We ran HSE06 (relaxed in HSE06) on O-site vacancy in amorphous quaternary Ga–Sn–Zn–O, Ga:Sn:Zn = 1:2:4 (remark: a learned potential made the glass; not checked against measurements; the RPA puts such levels lower in energy; some of its traps are shallow in r2SCAN, and may ionise in a larger cell) and found that its σ[ε(+2/0)], site-to-site is 0.54 eV, its transition energy E(+2/0), standard deviation over sites, after any downhill jump in each charge state is 0.42 eV and its site-to-site standard deviation of the ε(+2/0) charge-transition level, both charge states at the same site is 0.29 eV.